* atomic Ir on Si-terminated IrSi(011) (b < a < c setting) with 16.5 Si per nm² preadsorbed, supercell area of 1.57 nm²: rev-vdW-DF2 (remark: the surface itself rearranges) closest Ir(ads)–Si(surf) contact 2.27 angstrom